r²SCAN gives CaZn2Sn2 in P4/nmm an electrons per atom (filled shells, Zn 3d) of 10, a band centre from the Fermi level (filled shells, Zn 3d) of -8.05 eV, an electrons per atom (filled shells, Sn 5s) of 1.7, a band centre from the Fermi level (filled shells, Sn 5s) of -7.81 eV, an electrons per atom (filled shells, Sn 5p) of 3.8 and a band centre from the Fermi level (filled shells, Sn 5p) of -3.13 eV.

r2SCAN with spin–orbit coupling predicts that CaMg14ZnO16 in Pmmm has a r2SCAN gap with the coupling of 4.27 eV.